Calculated properties

TaWCrC (P-3m1) by optB88-vdW → volume 13.2 Å³/atom
cubic CsO4Cl, under biaxial strain of +2.4% in the (111) plane by SevenNet-l3i5 (machine-learned potential) (remark: without LO-TO splitting) → highest zone-center phonon frequency 1006 cm-1
Ge5SSe2Te2 (#44) by revPBE → volume 26.3 Å³/atom
Ca2PdHgO4 (#123) by PBEsol (remark: doubtful) → density of states within about 0.2 eV of the Fermi level 0.204 states/eV per atom
Sr2IrNiO6 (#87) by PBE → formation energy -1.62 eV/atom
defect pyrochlore AgTaO3, under biaxial strain of +2.4% in the (110) plane by r²SCAN → density 7.676 g/cm³, mean distance to the nearest neighbour 2.113 Å, shortest distance from O to its first shell of neighbours 1.942 Å, longest distance from O to its first shell of neighbours 2.007 Å, strain normal to the (110) plane -1.655 %; vs observed: unstrained AgTaO3 (perovskite type): density 9.244 g/cm³ (X-ray cell volume)
In2PAs (#156) by SevenNet-0 (machine-learned potential) → lowest optical phonon at the zone centre (negative if imaginary) 37.27 cm⁻¹
AlGaB2N4 (#38) by MACE-MPA-0 (machine-learned potential) → volume 8.3 Å³/atom